crystal & space group & theory & r2SCAN band gap with spin-orbit coupling [eV] \\
\hline
Ca3B2N4 & Immm, orthorhombic & r2SCAN + spin-orbit coupling & 1.79 \\